According to RPBE, GB diffusion of H in the Σ5 (210)[001] symmetric tilt GB of fcc Au (remark: the same calculation in r2SCAN missed its lab check) has an energy of the segregated solute minus that at its most stable site in bulk Au of -0.35 eV.